Calculated properties

Calculations on the reaction HF(g) → HF(surface, split or whole) on initially clean anatase TiO2(001) after adsorption of 7.0 HF/nm² (periodic surface cell, 1.28 nm² in area) with RPBE//r2SCAN+rVV10 (remark: not checked against measurements; a rebuilt layer, which a real surface needn't reach; the starting surface has a lower form) yield an average reaction energy from zero to this coverage of -1.06 eV and an avg. reaction energy, initial coverage 5.5 nm⁻², final coverage as stated of -0.50 eV.
Calculations on the reaction OH(surface) + HF(g) → F(surface) + H2O(g) on Si(111) surface with every top-layer Si capped by one OH, after 7.8 OH per nm² are exchanged for F (periodic surface cell, 1.15 nm² in area) with r2SCAN+rVV10 (remark: this method missed its lab check on metals) yield an average reaction energy from zero to this coverage of -0.30 eV and an avg. reaction energy, initial coverage 5.2 nm⁻², final coverage as stated of -0.27 eV.
Calculations on the reaction OH(surface) + 1/2 F2(g) → F(surface) + 1/2 O2(g) + 1/2 H2(g) on hydroxyl-terminated MgO(111) slab with 13.1 bridging OH per nm², modified by substituting F for 13.1 OH per nm² (periodic surface cell, 0.92 nm² in area) with HSE06//r2SCAN+rVV10 (remark: not checked against measurements) yield an average reaction energy from zero to this coverage of -0.99 eV.
With rev-vdW-DF2//r2SCAN+rVV10, we obtain for the reaction HBr(g) → Br(surface) + 1/2 H2(g) on Br-covered Ag(111) at a coverage of 10.4 Br atoms/nm², starting from the clean surface (periodic surface cell, 0.86 nm² in area) (remark: r2SCAN+rVV10 missed its lab check; a rebuilt layer, which a real surface needn't reach) an average reaction energy from zero to this coverage of -0.73 eV.
Calculations on the reaction N(surface) + 3/2 Cl2(g) → 3 Cl(surface) + 1/2 N2(g) on initially bare cubic TaN(100), after replacing 5.2 N per nm² by 3 Cl each (0.77 nm² cell) with RPBE//r2SCAN+rVV10 (remark: not checked against measurements; a rebuilt layer, which a real surface needn't reach; r2SCAN+rVV10's magnetism here may be an artefact; the slab may be too thin; the starting surface has a lower form) yield an average reaction energy from zero to this coverage of -4.31 eV.
Calculations on the reaction N(g) → N(surface) on initially adsorbate-free CoSi2(111) with an outermost Si-Co-Si trilayer, bearing 8.2 adsorbed N atoms per nm² (periodic surface cell, 1.10 nm² in area) with r2SCAN+rVV10 (remark: not checked against measurements; a rebuilt layer, which a real surface needn't reach) yield an average reaction energy from zero to this coverage of -5.93 eV.
Calculations on the reaction H(g) → H(surface) on Ge(111):H with one H on every top-layer Ge atom, plus 3.2 adsorbed H per nm² (periodic surface cell, 1.25 nm² in area) with rev-vdW-DF2//r2SCAN+rVV10 (remark: r2SCAN+rVV10 missed its lab check on metals; a rebuilt layer, which a real surface needn't reach) yield an average reaction energy from zero to this coverage of -2.13 eV.
With rev-vdW-DF2//r2SCAN+rVV10, we obtain for the reaction Br(g) → Br(surface) on Br-covered Ir(100) at a coverage of 6.8 Br atoms/nm², starting from the clean surface (periodic surface cell, 1.18 nm² in area) (remark: r2SCAN+rVV10 missed its lab check) an average reaction energy from zero to this coverage of -3.19 eV.
Calculations on the reaction Cl(g) → Cl(surface) on originally adsorbate-free diamond(100) with rows of non-buckled dimers in 2×1 order, with 2.0 Cl nm⁻² added by adsorption (periodic surface cell, 1.01 nm² in area) with r2SCAN+rVV10 (remark: this method missed its lab check on metals; r2SCAN+rVV10's magnetism here may be an artefact) yield an average reaction energy from zero to this coverage of -3.58 eV.
With HSE06//r2SCAN+rVV10, we obtain for the reaction HF(g) → F(surface) + 1/2 H2(g) on clean GaAs(110) surface after uptake of 13.3 F atoms/nm² (periodic surface cell, 1.35 nm² in area) (remark: r2SCAN+rVV10 missed its lab check on metals; a rebuilt layer, which a real surface needn't reach) an average reaction energy from zero to this coverage of -0.44 eV.
Calculations on the reaction HF(g) → HF(surface, split or whole) on rearranged form of amorphous SiO2 with OH, after adsorbing 5.5 HF per nm² (1.45 nm² cell) with r2SCAN+rVV10 (remark: not checked against measurements; a rebuilt layer, which a real surface needn't reach; one patch of a glass that a learned potential made) yield an avg. reaction energy, initial coverage 4.1 nm⁻², final coverage as stated of -0.84 eV.
With r2SCAN+rVV10, we obtain for the reaction F(g) → F(surface) on F-covered Nb(110) at a coverage of 3.3 F atoms/nm², starting from the clean surface (periodic surface cell, 0.92 nm² in area) (remark: this method missed its lab check) an average reaction energy from zero to this coverage of -6.01 eV.
With r2SCAN+rVV10, we obtain for the reaction N(surface) + O2(g) → 2 O(surface) + 1/2 N2(g) on initially bare ZrN(100), after replacing 9.5 N per nm² by 2 O each (0.84 nm² cell) (remark: not checked against measurements; a rebuilt layer, which a real surface needn't reach; the slab may be too thin) an average reaction energy from zero to this coverage of -7.03 eV.
Calculations on the reaction 1/2 F2(g) → F(surface) on initially unpassivated 4H-SiC(11-20) with 18.6 nm⁻² adsorbed F (periodic surface cell, 1.07 nm² in area) with RPBE//r2SCAN+rVV10 (remark: r2SCAN+rVV10 missed its lab check on metals; a rebuilt layer, which a real surface needn't reach) yield an average reaction energy from zero to this coverage of -3.73 eV and an avg. reaction energy, initial coverage 14.9 nm⁻², final coverage as stated of -3.11 eV.
With rev-vdW-DF2//r2SCAN+rVV10, we obtain for the reaction Br(g) → Br(surface) on Br-covered W(110) at a coverage of 7.1 Br atoms/nm², starting from the clean surface (periodic surface cell, 0.85 nm² in area) (remark: r2SCAN+rVV10 missed its lab check) an average reaction energy from zero to this coverage of -3.69 eV.
Calculations on the reaction OH(surface) + 1/2 Br2(g) → Br(surface) + 1/2 O2(g) + 1/2 H2(g) on hydroxylated SnO2(rutile)(110), 4.7 nm⁻² terminal / 4.7 nm⁻² bridging OH, with 9.3 nm⁻² OH → Br (periodic surface cell, 1.29 nm² in area) with RPBE//r2SCAN+rVV10 (remark: not checked against measurements; sensitive to the slab's thickness) yield an average reaction energy from zero to this coverage of 2.15 eV.
Calculations on the reaction OH(surface) + 1/2 F2(g) → F(surface) + 1/2 O2(g) + 1/2 H2(g) on SrO-terminated tetragonal SrTiO3(001), hydroxylated and reconstructed, with bridging OH (two Sr each) and lattice OH, and F in place of 3.3 OH per nm² (periodic surface cell, 1.21 nm² in area) with r2SCAN+rVV10 (remark: not checked against measurements) yield an average reaction energy from zero to this coverage of -1.11 eV.
Calculations on the reaction H2O(g) → O(surface) + H2(g) on rearranged form of bare C54-TiSi2(001), after adsorbing 11.5 O per nm² (periodic surface cell, 1.57 nm² in area) with r2SCAN+rVV10 (remark: not checked against measurements; a rebuilt layer, which a real surface needn't reach; r2SCAN+rVV10's magnetism here may be an artefact) yield an average reaction energy from zero to this coverage of -1.73 eV.
With HSE06//r2SCAN+rVV10, we obtain for the reaction O(surface) + H2S(g) → S(surface) + H2O(g) on initially bare α-Al2O3(1-102), after replacing 0.8 O per nm² by S (1.22 nm² cell) (remark: not checked against measurements) an average reaction energy from zero to this coverage of 0.56 eV.
Calculations on the reaction OH(surface) + HBr(g) → Br(surface) + H2O(g) on m-HfO2(001) with 7.6 bridging OH nm⁻², after Br substitution of 1.9 OH nm⁻² (periodic surface cell, 1.05 nm² in area) with RPBE//r2SCAN+rVV10 (remark: not checked against measurements) yield an average reaction energy from zero to this coverage of -0.19 eV and an avg. reaction energy, initial coverage 0.9 nm⁻², final coverage as stated of -0.14 eV.
With RPBE//r2SCAN+rVV10, we obtain for the reaction O(surface) + 2 HF(g) → 2 F(surface) + H2O(g) on initially bare rutile GeO2(110), after replacing 1.9 O per nm² by 2 F each (1.07 nm² cell) (remark: not checked against measurements; sensitive to the slab's thickness) an average reaction energy from zero to this coverage of -1.01 eV and an avg. reaction energy, initial coverage 0.9 nm⁻², final coverage as stated of -1.00 eV.
With rev-vdW-DF2//r2SCAN+rVV10, we obtain for the reaction 1/2 N2(g) → N(surface) on clean InP(110) surface after uptake of 1.4 N atoms/nm² (periodic surface cell, 1.47 nm² in area) (remark: r2SCAN+rVV10 missed its lab check on metals; a rebuilt layer, which a real surface needn't reach; this coverage is unstable against its neighbours, or a lower structure was missed) an average reaction energy from zero to this coverage of 0.69 eV.
With HSE06//r2SCAN+rVV10, we obtain for the reaction O(surface) + Cl2(g) → 2 Cl(surface) + 1/2 O2(g) on initially bare hexagonal La2O3(0001), after replacing 7.5 O per nm² by 2 Cl each (1.20 nm² cell) (remark: not checked against measurements; a rebuilt layer, which a real surface needn't reach) an average reaction energy from zero to this coverage of -2.09 eV.
Calculations on the reaction OH(surface) + HF(g) → F(surface) + H2O(g) on m-ZrO2(001) with 7.5 bridging OH nm⁻², after F substitution of 7.5 OH nm⁻² (periodic surface cell, 1.07 nm² in area) with rev-vdW-DF2//r2SCAN+rVV10 (remark: not checked against measurements) yield an average reaction energy from zero to this coverage of -0.38 eV and an avg. reaction energy, initial coverage 5.6 nm⁻², final coverage as stated of -0.34 eV.